Simulation summary

Q: What does r2SCAN on HSE06 geometries give for La on Hf's site next to W on Hf's site in monoclinic HfO2 (P21/c) (charge +2, spin 1/2, about C1 symmetry, nucleus: Hf with 7 O at 2.00 to 2.57 Å, 2.19 Å from the atom with the most spin)?
A: The net unpaired spin inside the atomic Voronoi polyhedron is -0.013 electrons.